crystal  case  functional  zero-point vibrational energy (ZPVE) [eV]
gaseous TMCTS  name: 2,4,6,8-tetramethylcyclotetrasiloxane  ωB97X-D3(BJ)  5.629